First-principles data

| Crystal | Symmetry | System | Method | Result |
|---|---|---|---|---|
| strontium gallium oxide SrGa4O7 | C2/c | +0.8% uniaxial strain parallel to [001] | r2SCAN+D4 | strain energy per atom 0.407 meV atom⁻¹; uniaxial stress (tension positive) 1.166 GPa |
| francium zinc fluoride Fr2ZnF5 | P4/mmm | +1% uniaxial strain parallel to [110] | DFT (PBEsol) | strain energy per atom 0.120 meV atom⁻¹; uniaxial stress (tension positive) 0.186 GPa |
| ordered In0.25Al0.75P0.25Sb0.75 | R3m | -1% uniaxial strain parallel to [11-20] | DFT (LDA) | strain energy per atom 0.732 meV atom⁻¹; uniaxial stress (tension positive) -0.854 GPa |
| rutile GeO2 | P42/mnm | -2% uniaxial strain along [110] | r2SCAN+D3(BJ) | strain energy per atom 5.725 meV atom⁻¹; uniaxial stress (tension positive) -10.18 GPa |
| SbS2 | C2/m | -1% (001) biaxial strain | rVV10 | strain energy per atom 1.301 meV atom⁻¹; mean in-plane stress σ_∥ (positive = tensile) -0.872 GPa |
| Cd3Hg2Se5 | R3m | -1% biaxial strain in the (10-10) plane | Stillinger-Weber (force field) | strain energy per atom 1.718 meV atom⁻¹; mean in-plane stress σ_∥ (positive = tensile) -0.994 GPa |
| Cd4S3Se | I4/mmm | +2% uniaxial strain along [100], other dimensions held | r2SCAN-L | strain energy per atom 2.471 meV atom⁻¹; uniaxial stress (tension positive) 2.299 GPa |
| GaAl5PAs5 | P3m1 | -1.2% (0001) biaxial strain | DFT (PBEsol) | strain energy per atom 3.432 meV atom⁻¹; mean in-plane stress σ_∥ (positive = tensile) -2.081 GPa |
| cubic TiS2 | Fd-3m | -1.5% biaxial strain in the (110) plane | DFT (PBEsol) | strain energy per atom 3.014 meV atom⁻¹; mean in-plane stress σ_∥ (positive = tensile) -1.765 GPa |
| MgZn5S4Se2 | P3m1 | -2% (0001) biaxial strain | DFT (PBEsol) | strain energy per atom 7.309 meV atom⁻¹; mean in-plane stress σ_∥ (positive = tensile) -2.890 GPa |
| potassium silver antimonide K2AgSb | Cmcm | -0.75% uniaxial strain parallel to [100] | vdW-DF3-opt1 | strain energy per atom 0.281 meV atom⁻¹; uniaxial stress (tension positive) -0.307 GPa |
| PtN2 | Pa-3 | -0.75% uniaxial strain along [001] | MACE-MPA-0 (machine-learned potential) | strain energy per atom 0.756 meV atom⁻¹; uniaxial stress (tension positive) -3.348 GPa |
| ordered In0.4Al0.6P0.8Sb0.2 | R3m | (11-20) in-plane biaxial strain of +2%, no out-of-plane cell relaxation | DFT (r2SCAN) | strain energy per atom 10.26 meV atom⁻¹; mean in-plane stress σ_∥ (positive = tensile) 3.239 GPa |
| cesium tin hydride CsSnH | Ama2 | [010], [100] shear strain component = +1.5% | DFT (LDA) | strain energy per atom 0.054 meV atom⁻¹; shearing stress (τ) 0.040 GPa |
| lanthanum germanide LaGe5 | Immm | +2.25% (100) biaxial strain | PET-OMat-S (machine-learned potential) | strain energy per atom 7.454 meV atom⁻¹; mean in-plane stress σ_∥ (positive = tensile) 2.502 GPa |
| scandium gold oxide ScAuO2 | R-3m | +2% (0001) biaxial strain | SCAN+rVV10 | strain energy per atom 6.170 meV atom⁻¹; mean in-plane stress σ_∥ (positive = tensile) 4.100 GPa |
| Mg3ZnO4 | R-3m | -1.5% uniaxial strain along [0001], other dimensions held | rigid-ion Morse (force field) | strain energy per atom 2.151 meV atom⁻¹; uniaxial stress (tension positive) -4.909 GPa |
| 2H-silicon carbide | - | [11-20], [1-100] shear strain component = +6.75% | mBEEF | strain energy per atom 31.50 meV atom⁻¹; shearing stress (τ) 14.57 GPa |
| Nb2V3Fe | R-3m | +3% biaxial strain in the (0001) plane, other dimensions held | SevenNet-l3i5 (machine-learned potential) | strain energy per atom 32.80 meV atom⁻¹; mean in-plane stress σ_∥ (positive = tensile) 11.41 GPa |
| 2H-indium arsenide | - | -1% uniaxial strain parallel to [11-20] | DFT (r2SCAN) | strain energy per atom 0.704 meV atom⁻¹; uniaxial stress (tension positive) -0.797 GPa |
| aluminum antimonide | F-43m | -2% (111) biaxial strain | PBEsol+SOC | strain energy per atom 8.817 meV atom⁻¹; mean in-plane stress σ_∥ (positive = tensile) -2.436 GPa |
| ordered Si0.75Ge0.25TeI | P1 | -1.5% (010) biaxial strain | PET-OMat-S+D3(BJ) (machine-learned potential) | strain energy per atom 1.672 meV atom⁻¹; mean in-plane stress σ_∥ (positive = tensile) -0.524 GPa |
| indium(I) selenide | P-3m1 | -0.5% (11-20) biaxial strain | MACE-MPA-0 (machine-learned potential) | strain energy per atom 0.239 meV atom⁻¹; mean in-plane stress σ_∥ (positive = tensile) -0.267 GPa |
| ordered Mg0.25Cd0.25Zn0.5S | Cm | (001) in-plane biaxial strain of +2.4%, no out-of-plane cell relaxation | DFT (PBEsol) | strain energy per atom 10.95 meV atom⁻¹; mean in-plane stress σ_∥ (positive = tensile) 3.268 GPa |